Simulation summary

Crystal; Symmetry; Functional; Result
rhombohedral In3MnRb3Br8; R-3m, no. 166; r2SCAN+U+rVV10; "quadrupole coupling size (Mn) 1.62 MHz; highest NQR line (Mn) 0.485 MHz; field gradient Vzz (In) 2.55 ×10²¹ V/m²; field gradient's asymmetry (In) 0.49; quadrupole coupling size (In) 47.7 MHz; highest NQR line (In) 7.79 MHz"
tetragonal NbO2; I41/amd, no. 141; r²SCAN; "quadrupole coupling size (O) 2.14 MHz; highest NQR line (O) 0.567 MHz"